Simulation summary

Task: estimate the r2SCAN and r2SCAN+rVV10 result for Al<sub>2</sub>GeTe<sub>4</sub> in I-4, no. 82.
Answer: n (E ⊥ c) 3.144 and index of refraction for c-polarized light 2.838

Q: What does r2SCAN and r2SCAN+rVV10 give for AgAlTeSe in I212121?
A: The refractive index n<sub>a</sub> (E ∥ a) is 2.628, the n (E ∥ b) is 2.652 and the index of refraction for c-polarized light is 2.593.

Task: estimate the DFT (r2SCAN) result for K<sub>3</sub>Nb<sub>3</sub>O<sub>6</sub>(BO<sub>3</sub>)<sub>2</sub> in P31m, no. 157.
Answer: n (E ⊥ c) 2.027 and index of refraction for c-polarized light 2.004

Q: What does DFT (r2SCAN) give for MgCdTe<sub>2</sub> in Pmc2<sub>1</sub>, no. 26?
A: The refractive index n<sub>a</sub> (E ∥ a) is 2.445, the n (E ∥ b) is 2.431 and the index of refraction for c-polarized light is 2.455.

Task: estimate the r2SCAN and r2SCAN+rVV10 result for CsHoSiS<sub>4</sub> in P2<sub>1</sub>2<sub>1</sub>2<sub>1</sub>, no. 19.
Answer: refractive index n<sub>a</sub> (E ∥ a) 2.160, n (E ∥ b) 2.120 and index of refraction for c-polarized light 1.953

Q: What does DFT (r2SCAN) give for LaPdSbO6 in P312?
A: The n (E ⊥ c) is 2.313 and the index of refraction for c-polarized light is 2.044.

Task: estimate the r2SCAN and r2SCAN+rVV10 result for chalcopyrite AgGaSe<sub>2</sub>.
Answer: n (E ⊥ c) 2.793 and index of refraction for c-polarized light 2.763
In the lab, it shows a refractive index of 2.617 (single crystal, in the basal plane, long-wavelength electronic limit n_inf, extrapolated) and a refractive index of 2.6792 (at 1064 nm, along c, 298 K).

Task: estimate the DFT (r2SCAN) result for Al5As2PSe3 in Pmm2.
Answer: refractive index n<sub>a</sub> (E ∥ a) 2.567, n (E ∥ b) 2.552 and index of refraction for c-polarized light 2.555

Task: estimate the DFT (r2SCAN) result for PbAl<sub>2</sub>O<sub>4</sub> in Ama2, no. 40.
Answer: refractive index n<sub>a</sub> (E ∥ a) 1.872, n (E ∥ b) 1.837 and index of refraction for c-polarized light 1.872
Experiment gives PbAl2O4 (phase not stated) a refractive index of 1.91 (at 589 nm, in the basal plane) and a refractive index of 1.85 (at 589 nm, along c).

Task: estimate the r2SCAN and r2SCAN+rVV10 result for SrBr<sub>2</sub>·6H<sub>2</sub>O in P321, no. 150.
Answer: n (E ⊥ c) 1.598 and index of refraction for c-polarized light 1.551
In experiments on it, the refractive index is 1.557 (single crystal, at 589 nm, in the basal plane) and the refractive index is 1.535 (single crystal, at 589 nm, along c).

Task: estimate the DFT (r2SCAN) result for ZnGa<sub>2</sub>Se<sub>2</sub>S<sub>2</sub> in C2, no. 5.
Answer: RI for light linearly polarised in the direction θ = 83° (from z), φ = 0° (from x) 2.466, RI for light linearly polarised in the direction θ = 7° (from z), φ = 180° (from x) 2.472 and n (E ∥ b) 2.478

Q: What does r2SCAN and r2SCAN+rVV10 give for SnP<sub>2</sub>S<sub>6</sub> in R3, no. 146?
A: The n (E ⊥ c) is 2.642 and the index of refraction for c-polarized light is 2.165.

Task: estimate the DFT (r2SCAN) result for In<sub>4</sub>Sn<sub>3</sub>O<sub>12</sub> in P1, no. 1.
Answer: RI for light linearly polarised in the direction θ = 29° (from z), φ = 165° (from x) 2.098, RI for light linearly polarised in the direction θ = 63° (from z), φ = −41° (from x) 2.103 and RI for light linearly polarised in the direction θ = 79° (from z), φ = 55° (from x) 2.105

Q: What does DFT (r2SCAN) give for langasite-type Sr<sub>3</sub>Ga<sub>3</sub>TaSi<sub>2</sub>O<sub>14</sub>?
A: The n (E ⊥ c) is 1.776 and the index of refraction for c-polarized light is 1.835.

Q: What does DFT (r2SCAN) give for BaCaZnP<sub>2</sub> in Cmc2<sub>1</sub>, no. 36?
A: The refractive index n<sub>a</sub> (E ∥ a) is 2.987, the n (E ∥ b) is 2.980 and the index of refraction for c-polarized light is 2.955.

Q: What does r2SCAN and r2SCAN+rVV10 give for LiAsF<sub>6</sub>·3H<sub>2</sub>O in P6<sub>3</sub>mc, no. 186?
A: The n (E ⊥ c) is 1.427 and the index of refraction for c-polarized light is 1.403.